DFT results

PBEsol, harmonic predicts that NaW2O6 (P4/mmm) has a lowest optical phonon at Γ (negative if imaginary) by PBEsol of 61 cm⁻¹, a highest phonon at Γ without the LO shift by PBEsol of 834 cm⁻¹, a lowest phonon among the waves that double the cell (negative if imaginary) by PBEsol of -33 cm⁻¹, a most imaginary phonon (negative, or 0 if there is none) by PBEsol of -33 cm⁻¹ and a top of the phonon spectrum by PBEsol of 981 cm⁻¹.

PBEsol, harmonic predicts that CsCdAs (P63/mmc) (element: Cs) has a lowest optical phonon at Γ (negative if imaginary) by PBEsol of 36 cm⁻¹, a highest phonon at Γ without the LO shift by PBEsol of 188 cm⁻¹, a lowest phonon among the waves that double the cell (negative if imaginary) by PBEsol of 21 cm⁻¹, a most imaginary phonon (negative, or 0 if there is none) by PBEsol of 0 cm⁻¹, a top of the phonon spectrum by PBEsol of 205 cm⁻¹ and a mean phonon frequency by PBEsol of 90 cm⁻¹.

PBEsol, harmonic gives Ta3Ti2Ba2O9 (P4/mmm) (element: Ti) a lowest optical phonon at Γ (negative if imaginary) by PBEsol of 73 cm⁻¹, a highest phonon at Γ without the LO shift by PBEsol of 667 cm⁻¹, a lowest phonon among the waves that double the cell (negative if imaginary) by PBEsol of 42 cm⁻¹, a most imaginary phonon (negative, or 0 if there is none) by PBEsol of 0 cm⁻¹, a top of the phonon spectrum by PBEsol of 759 cm⁻¹ and a mean phonon frequency by PBEsol of 316 cm⁻¹.

PBEsol, harmonic predicts that Ba2YInSe5 (Cmc21) has a lowest optical phonon at Γ (negative if imaginary) by PBEsol of 38 cm⁻¹, a highest phonon at Γ without the LO shift by PBEsol of 241 cm⁻¹, a lowest phonon among the waves that double the cell (negative if imaginary) by PBEsol of 23 cm⁻¹, a most imaginary phonon (negative, or 0 if there is none) by PBEsol of 0 cm⁻¹, a top of the phonon spectrum by PBEsol of 242 cm⁻¹ and a mean phonon frequency by PBEsol of 117 cm⁻¹.

PBEsol, harmonic gives TlLiPo (Pnma) a lowest optical phonon at Γ (negative if imaginary) by PBEsol of 20 cm⁻¹, a highest phonon at Γ without the LO shift by PBEsol of 285 cm⁻¹, a lowest phonon among the waves that double the cell (negative if imaginary) by PBEsol of 16 cm⁻¹, a most imaginary phonon (negative, or 0 if there is none) by PBEsol of 0 cm⁻¹, a top of the phonon spectrum by PBEsol of 290 cm⁻¹ and a mean phonon frequency by PBEsol of 116 cm⁻¹.

PBEsol, harmonic predicts that HfOsP (Pnma) has a lowest optical phonon at Γ (negative if imaginary) by PBEsol of 101 cm⁻¹, a highest phonon at Γ without the LO shift by PBEsol of 402 cm⁻¹, a lowest phonon among the waves that double the cell (negative if imaginary) by PBEsol of 66 cm⁻¹, a most imaginary phonon (negative, or 0 if there is none) by PBEsol of 0 cm⁻¹, a top of the phonon spectrum by PBEsol of 402 cm⁻¹ and a mean phonon frequency by PBEsol of 198 cm⁻¹.

PBEsol, harmonic gives BeKH3 (R3m) a lowest optical phonon at Γ (negative if imaginary) by PBEsol of 202 cm⁻¹, a highest phonon at Γ without the LO shift by PBEsol of 1666 cm⁻¹, a lowest phonon among the waves that double the cell (negative if imaginary) by PBEsol of -115 cm⁻¹, a most imaginary phonon (negative, or 0 if there is none) by PBEsol of -115 cm⁻¹ and a top of the phonon spectrum by PBEsol of 1758 cm⁻¹.

PBEsol, harmonic gives Pd2LaAs2 (P4/nmm) (element: La) a lowest optical phonon at Γ (negative if imaginary) by PBEsol of 32 cm⁻¹, a highest phonon at Γ without the LO shift by PBEsol of 241 cm⁻¹, a lowest phonon among the waves that double the cell (negative if imaginary) by PBEsol of 27 cm⁻¹, a most imaginary phonon (negative, or 0 if there is none) by PBEsol of 0 cm⁻¹, a top of the phonon spectrum by PBEsol of 241 cm⁻¹ and a mean phonon frequency by PBEsol of 134 cm⁻¹.